Computed values

When LiInTe2 (I-42d) is measured, the band gap is 1.5 eV (tetragonal, direct). HSE06+D3 predicts that LiInTe2 (I-42d) has a theoretical bandgap of 2.47 eV.

hybrid DFT (HSE06) gives Hf₂N₂Po (P2₁/c) a theoretical bandgap of 0.78 eV.

hybrid DFT (HSE06) predicts that KTaW₅S₁₂ (Pm) has a theoretical bandgap of 2.20 eV.

DFT (r2SCAN) predicts that TiB₄O₂N₄ (P1̄) has a theoretical bandgap of 0.81 eV.

hybrid DFT (HSE06) predicts that TiH₆C₂P₂O₆ (P6₃) has a theoretical bandgap of 5.08 eV.

DFT (r2SCAN) predicts that Cs₈Sn₇TeI₈O₄₈ (C2) has a theoretical bandgap of 1.76 eV.

DFT (r2SCAN) gives Ta₂VB₄ (Immm) a theoretical bandgap of 0.00 eV.

an optimally tuned hybrid with spin-orbit coupling gives Ag₂InGaTe₂Se₂ (C2) a theoretical bandgap of 1.23 eV.